bare Al(111), band of the antisymmetric Al-O stretch of O bonded to three Al (the lower in wavenumber of 2 such; one mode per cell) at the reacting site after the step MoO2Cl2 → MoOCl2* + O*, 1.1 nm² cell by r²SCAN+rVV10 (remark: such values missed their lab check in r2SCAN+rVV10; the product may have lower forms) -> harmonic wavenumber 549 cm^-1
amorphous Al2O3 surface model (OH coverage = 7.2 nm⁻²), band of the O-H stretch of OH bonded to two Al (the lower in wavenumber of 2 such; one mode per cell), 1.1 nm² cell by rev-vdW-DF2 (remark: such values missed their lab check in r2SCAN+rVV10; one small patch, and a learned potential made the glass) -> harmonic wavenumber 3591 cm^-1
clean Ru(0001) surface, band of the bend of CH bonded to two C and Ru (mixed with the C-C stretch of CH bonded to two C and Ru; the 4th highest in wavenumber of 7 such; one mode per cell) at the reacting site after the step C5H5* → C5H4* + H* (earlier: Cp is adsorbed alone), 1.0 nm² cell by rev-vdW-DF2 (remark: such values missed their lab check in r2SCAN+rVV10; the product may have lower forms) -> harmonic wavenumber 939 cm^-1
(101) surface of α-cristobalite SiO2 with 4.9 Q³ silanols/nm², band of the symmetric C-H stretch of CH3 bonded to N (4 modes per cell) at the reacting site after the step Hf-O-H* + SiH(NMe2)3 → Hf-O-SiH(NMe2)2* + HNMe2 (earlier: HfCl4 binds at O-H and loses Cl as HCl, then H2O replaces the grafted group's Cl with OH, releasing HCl (three times)), 1.6 nm² cell by rev-vdW-DF2 (remark: such values missed their lab check in r2SCAN+rVV10; the product may have lower forms) -> intensity-weighted band center in the harmonic approximation 2892 cm^-1
Si(110) surface with all other sites capped by H, band of the bend of SiH bonded to three Si (4 modes per cell) at the reacting site after the step Br* + H* → HBr(g) (at two bonded surface atoms (Ge-Br and Ge-H)), 1.3 nm² cell by PBEsol (remark: the product may have lower forms) -> intensity-weighted band center in the harmonic approximation 590 cm^-1
bare Rh(111), band of the skeletal bend at CH bonded to two C and Ru (mixed with the skeletal bend at Ru bonded to five C and three Rh; bend of CH bonded to two C and Ru; the higher in wavenumber of 2 such; 2 modes per cell) at the reacting site after the step RuCp2 → Ru(C5H5)* + C5H5*, 1.0 nm² cell by r²SCAN+rVV10 (remark: such values missed their lab check in r2SCAN+rVV10; the product may have lower forms) -> intensity-weighted band center in the harmonic approximation 826 cm^-1
zinc-blende ZnS, antisite S on the Zn sublattice, charge +2, Cs symmetry, local vibrational mode: the 3rd highest of 3 found about its light atoms, mostly of atoms other than the defect's S, in a phonon gap by RPBE at r²SCAN's lattice (remark: its lab check passed, but had no case like this; the structure may be metastable in r2SCAN; the ground state's spin is unsure; the defect has a further local mode, which wasn't calculated) -> harmonic wavenumber for a supercell of 64 lattice sites with single-k-point sampling 238 cm^-1
A-type La2O3, Si-for-La substitution next to an Y-for-La substitution, charge +1, C1 but nearly Cs symmetry, local vibrational mode: the highest of 4, mainly a stretch of O-Si by PBEsol at r²SCAN's lattice (remark: its lab check passed, but had no case like this) -> harmonic wavenumber 849 cm^-1
clean GaN(10-10) slab, band of the skeletal bend at N bonded to two C, Ga and Hf (mixed with the skeletal bend at Ga bonded to four N; one mode per cell) at the reacting site after the step Hf(NMe2)4 → Hf(NMe2)3* + NMe2*, 1.0 nm² cell by r²SCAN+rVV10 (remark: the product may have lower forms) -> harmonic wavenumber 480 cm^-1, harmonic freq. (deuterated, H → D) 413 cm^-1
pristine β-Si3N4(0001), gain peak (mostly the rock of CH3 bonded to N) in the infrared difference spectrum (after less before, reacting groups only, field normal to the surface, 20 cm-1 line width) of the step SiMe3(NMe2) → SiMe3* + NMe2*, 1.5 nm² cell by r²SCAN+rVV10 (remark: such values missed their lab check in r2SCAN+rVV10; the product may have lower forms) -> harmonic wavenumber 1313 cm^-1
beta-Ga2O3 in C2/m, Ti on Ga's site next to interstitial H, charge +1, at a 6-fold site of Ga, C1 symmetry, local vibrational mode: the 2nd highest of 2, a bend or wag of H across its bond to O by RPBE at r²SCAN's lattice -> harmonic wavenumber 1167 cm^-1
cubic Y2O3, N-for-O substitution next to a Si-for-Y substitution, charge 0, C1 symmetry, local vibrational mode: the 4th highest of 4, mainly a stretch of O-Si by r2SCAN (remark: its lab check passed, but had no case like this) -> harmonic wavenumber 680 cm^-1, localised-mode wavenumber in the harmonic approximation for ¹⁵N rather than ¹⁴N on the defect's N site 679 cm^-1, harmonic wavenumber for ²⁸Si → ³⁰Si isotopic substitution at the Si atom of the defect 673 cm^-1, ¹⁸O-labelled mode wavenumber in the harmonic approximation (label replacing one ¹⁶O at 1.73 Å from the Si of the defect) 667 cm^-1
amorphous InGaZnO4 surface model (OH coverage = 6.9 nm⁻²), band of the rock of CH3 bonded to C (the highest in wavenumber of 4 such; one mode per cell) at the reacting site before the step O-AlMe(OiPr)* + H2O → O-Al(OH)(OiPr)* + CH4 (earlier: AlMe2(OiPr) monomer binds at O-H and loses Me as CH4), 1.2 nm² cell by r²SCAN+rVV10 (remark: such values missed their lab check in r2SCAN+rVV10; one small patch, and a learned potential made the glass) -> harmonic wavenumber 1198 cm^-1, harmonic freq. (deuterated, H → D) 1022 cm^-1
bare Cu(111), band of the symmetric N-C stretch of CH3 bonded to N (one mode per cell) at the reacting site after the step SiMe3(NMe2) → SiMe3* + NMe2*, 0.9 nm² cell by r²SCAN+rVV10 (remark: such values missed their lab check in r2SCAN+rVV10; the product may have lower forms) -> harmonic wavenumber 920 cm^-1, harmonic freq. (deuterated, H → D) 809 cm^-1
ferroelectric orthorhombic HfO2, C-for-O substitution next to H at an interstitial site, charge +3, at a 3-fold site of O, C1 symmetry, local vibrational mode: the highest of 5, mainly a stretch of C-H by RPBE at r²SCAN's lattice -> harmonic wavenumber 2957 cm^-1
2H-WS2 in P63/mmc, Mo-for-W substitution next to H at an interstitial site, 2H polytype, at the measured lattice, charge -1, Cs symmetry, local vibrational mode: the 2nd highest of 4, a bend or wag of H across its bond to S by RPBE -> harmonic wavenumber 785 cm^-1
AlAs, O-for-As substitution, charge +1, C3v symmetry, local vibrational mode: the 3rd highest of 5, mostly of atoms other than the defect's O, degenerate, in a phonon gap by RPBE at r²SCAN's lattice (remark: its lab check passed, but had no case like this; the structure may be metastable in r2SCAN) -> harmonic wavenumber for a supercell of 64 lattice sites with single-k-point sampling 314 cm^-1
bare Mo(110), band of the W-F stretch of F bonded to W (one mode per cell) at the reacting site before the step WF5* → WF4* + F* (earlier: WF6 dissociates at its bond to F), 1.1 nm² cell by rev-vdW-DF2 (remark: such values missed their lab check in r2SCAN+rVV10) -> harmonic wavenumber 594 cm^-1
bare Ir(111), band of the skeletal bend at N bonded to two C and two Ir (mixed with the skeletal bend at Ir bonded to 9 Ir and N; the 3rd highest in wavenumber of 3 such; one mode per cell) at the reacting site before the step SiMe3* → SiMe2* + Me* (earlier: SiMe3(NMe2) dissociates at its bond to NMe2), 1.0 nm² cell by r²SCAN+rVV10 (remark: such values missed their lab check in r2SCAN+rVV10) -> harmonic wavenumber 330 cm^-1, harmonic freq. (deuterated, H → D) 299 cm^-1
clean W(110) surface, gain peak (mostly the C-O stretch of O bonded to C and W) in the infrared difference spectrum (after less before, reacting groups only, field normal to the surface, 20 cm-1 line width) of the step Mo(CO)6 → Mo(CO)5* + CO*, 1.1 nm² cell by r²SCAN+rVV10 (remark: such values missed their lab check in r2SCAN+rVV10; the product may have lower forms) -> harmonic wavenumber 1208 cm^-1
Si0.5Ge0.5(100) with each dimer bearing OH at its Si end and H at its Ge end, on alternating sides from dimer to dimer along the row, gain peak (mostly the Ge-H stretch of GeH bonded to three Si) in the infrared difference spectrum (after less before, reacting groups only, field normal to the surface, 20 cm-1 line width) of the step O-H* + HfCl4 → O-HfCl3* + HCl, 1.2 nm² cell by r²SCAN+rVV10 (remark: one random arrangement of the alloy; the product may have lower forms) -> harmonic wavenumber 2081 cm^-1
CdTe, Ag-for-Cd substitution next to a P-for-Te substitution, charge +2, Cs symmetry, local vibrational mode: the 4th highest of 4 by r2SCAN (remark: the structure may be metastable in r2SCAN) -> harmonic wavenumber 183 cm^-1
germanium (100)-(2×1) surface with one OH group and one hydrogen atom per dimer and the groups lined up on one side of the row, band of the N-C stretch of CH2 bonded to C and N (mixed with the C-C stretch of CH3 bonded to C; rock of CH3 bonded to C; 2 modes per cell) at the reacting site after the step O-H* + Hf(NEtMe)4 → O-Hf(NEtMe)3* + HNEtMe, 1.3 nm² cell by rev-vdW-DF2 (remark: the product may have lower forms) -> intensity-weighted band center in the harmonic approximation 866 cm^-1
tetragonal rutile SnO2, In-for-Sn substitution next to a N-for-O substitution, charge +3, C1 symmetry, further mode above the host's phonon bands: the 2nd highest of 2, largest on an O with 1 In, 2 Sn and 1 O as neighbours by r2SCAN -> harmonic wavenumber 798 cm^-1